Simulation summary

When ZnNi9O10 (P-1) is calculated with r2SCAN+U, the magnetisation is 0.13 T.

We ran r2SCAN+U on Tl2InNpI6 (R3) and found that its magnetisation is 0.097 T.

We ran r2SCAN+U on Ti5TaO12 (C2/m) and found that its magnetisation is 0.060 T.

When Ce3MnBi5 (P63/mcm) is calculated with r2SCAN+rVV10, the magnetisation is 0.31 T and the spin polarisation at Fermi level is 54 %.

When Nb3Cr3N (Fd-3m) is calculated with DFT-r2SCAN, the magnetisation is 0.083 T and the spin polarisation at Fermi level is 42 %.

We ran r2SCAN+rVV10 on CsPuBr5 (P-1) and found that its magnetisation is 0.18 T.

We ran r2SCAN+U on Tl4HgPu3O12 (C2/m) and found that its magnetisation is 0.21 T.

We ran DFT-r2SCAN on Rb5Hg2F12 (C2/m) and found that its magnetisation is 0.091 T and its spin polarisation at Fermi level is -95 %.